Simulation summary

SevenNet-0 (machine-learned potential) run on Sr2CaMgPb2 (Pmc21, orthorhombic), 1 + 1 superlattice finished: atomic volume = 34.0 Å^3/atom